First-principles data

SrMgPt2Ga4 (space group Amm2, #38); TPSS; density of states within about 0.2 eV of the Fermi level 0.326 states/eV per atom